* Sb₃TeS [P2/c, no. 13], 2/2 superlattice: r2SCAN average volume per atom 30.0 Å³ per atom
* Sr₂Ag₂AsBi [P3m1, no. 156]: OFR2 average volume per atom 26.8 Å³ per atom
* MoRh₂Al₃ [P4/mmm, no. 123]: r2SCAN average volume per atom 13.8 Å³ per atom
* YFeC₂ [Cc, no. 9]: HSE06 computed E_gap 0.00 eV
* YLuLa₆O₂ [P4/mmm, no. 123], 1/1 superlattice: TASK density of states within about 0.4 eV of the Fermi energy 0.780 states/eV per atom
* HfZrCu₂Ga₂ [P3̄m1, no. 164], 1/1 superlattice: r2SCAN theoretical density 9.136 g/cm³, ⟨d_NN⟩ 2.572 Å, lattice parameter along the a axis 4.190 Å, lattice constant c 6.410 Å, mean bond length at the Hf site for 14-fold coordination 2.909 Å, mean bond length at the Zr site for 14-fold coordination 2.983 Å
* WPt [Pmma, no. 51]: WC density of states within about 0.4 eV of the Fermi energy 0.616 states/eV per atom
* Sc₄Te₂SeS [R3m, no. 160], 1/1 superlattice: r2SCAN theoretical density 5.158 g/cm³, ⟨d_NN⟩ 2.723 Å, lattice parameter along the a axis 3.857 Å, lattice constant c 40.95 Å, mean bond length at the S site for 6-fold coordination 2.613 Å, mean bond length at the Se site for 6-fold coordination 2.699 Å
* CrMoP₂ [P3̄m1, no. 164], 3/3 superlattice: r2SCAN formation enthalpy -0.52 eV/atom
* Co₂NiAl [Fm3̄m, no. 225]: SevenNet-0 (machine-learned potential) average volume per atom 11.3 Å³ per atom
* Mg3ZnSeSTe2 [Pmm2], 1 + 1 superlattice: PET-MAD-S 1.6 (machine-learned potential) arithmetic mean of the Voigt and Reuss shear moduli 18.56 GPa, Hill Young's modulus E_H 49.04 GPa, largest normal-mode wavenumber at the simulation cell's Brillouin-zone center 329.7 1/cm, ν_H 0.321, aggregate compressional wave velocity V_P 4.317 km s⁻¹, polycrystalline transverse sound velocity 2.216 km s⁻¹
* LaCl2I [P21/m]: PBEsol (remark: doubtful) conduction-band effective mass 3.81 mₑ